DFT results

* intermetallic TaW6, thin film exposing the (10-10) face, approximately 10 Å thick, {541} in cubic notation, with niobium replacing the outermost tungsten: r2SCAN meta-GGA calculated band gap 0.00 eV
* tetragonal strontium palladium silicide (SrPd2Si2) (space group I4/mmm, no. 139), (100) slab, d_slab = 6.4 Å: r²SCAN+SOC calculated band gap 0.00 eV
* Y4ScAg5 (space group P4/mmm), (110) surface, 9.9 Å film: HSE06 hybrid DFT calculated band gap 0.00 eV
* hexagonal ordered YTe0.5S0.5 (space group P63/mmc, no. 194): HSE06 hybrid DFT calculated band gap 0.00 eV
* tetragonal intermetallic AuAgIn (space group I4mm, no. 107), (110) slab, d_slab = 11.2 Å: HSE06 hybrid DFT calculated band gap 0.00 eV
* intermetallic Au4CuGa, thin film exposing the (010) face, ~11 Å slab cut parallel to the {001} planes of the tetragonal parent structure: HSEsol calculated band gap 0.00 eV
* monoclinic ordered FeSi0.5Ge0.5 (space group P21, no. 4): DFT (PBEsol) calculated band gap 0.00 eV
* Fe3Co2Ni (space group P4mm), (110) surface, 6.9 Å film: r2SCAN meta-GGA calculated band gap 0.00 eV
* tetragonal intermetallic NbAu4 (space group I4/m, no. 87), (110) slab, d_slab = 4.5 Å: HSE06 hybrid DFT calculated band gap 0.00 eV
* Ca2PF (space group Pmmn), (100) surface, 9.6 Å film: MGGAC calculated band gap 0.00 eV
* monoclinic intermetallic Au5In2 (space group C2/c, no. 15), (001) slab, d_slab = 15.0 Å: HSE06 hybrid DFT calculated band gap 0.00 eV
* MgCd2Y3Au2Ag (space group Amm2): DFT-LDA calculated band gap 0.00 eV